Within r2SCAN, HfV2Pd9 (space group #123) is found to have a formation energy of -0.47 eV atom⁻¹.

Within r²SCAN+rVV10, Ba2La2Sb2O (space group I4/mmm) is found to have a formation energy of -1.82 eV atom⁻¹.

BiRuSbO6 (space group #163) was studied in r2SCAN, where its formation energy equals -1.34 eV atom⁻¹.

Within r²SCAN+rVV10, (O2)RuF5 (space group Immm) is found to have a formation energy of -1.41 eV atom⁻¹.

Within r²SCAN+U, rutile CuF2 (space group #136) is found to have a formation energy of -1.87 eV atom⁻¹. Measurements on CuF2 (P21/c) find a formation enthalpy of -543 kJ/mol (298 K).

Mg14NiSn (space group #38) was studied in r2SCAN, where its formation energy equals 0.01 eV atom⁻¹.

CsRbSnCl4 (space group #107) was studied in r²SCAN+rVV10, where its formation energy equals -1.83 eV atom⁻¹.

Li6AuCd5 (space group #71) was studied in r2SCAN, where its formation energy equals -0.29 eV atom⁻¹.